UCoGa5 in P4/mmm, +2% uniaxial strain along [001]; PET-OMat-S (machine-learned potential); lowest zone-center optical phonon frequency (negative if imaginary) 99.29 cm-1
SrSn2Te3 in Immm; r2SCAN; atomic volume 34 Å3/atom
Hf3ZrCu4 in P4/mmm; PBEsol; formation energy -0.1 eV per atom
CdHg2Zn2S5 in R3m, at 4 GPa; PBEsol; hole conductivity effective mass (directional harmonic mean) 0.190 m₀
Fe4Rh in I4/m; PBEsol; net magnetization 2.2 μB per atom; vs experiment: Fe0.8Rh0.2 (alloy): saturation moment per atom = 2.42 μB
Ni2FeCo in I-4m2; HSE06 (remark: doubtful: it includes the strain energy of another functional's geometry); formation energy -0.1 eV per atom
AgCo4Ni3 in P3m1, -0.75% biaxial strain in the (0001) plane; PBEsol+DMFT; computed band gap 0.0 eV
Sr2Pd4As3Pb in P-4m2, -1.5% biaxial strain in the (110) plane; r2SCAN; out-of-plane strain ε⊥ for the (110) orientation 1.969 %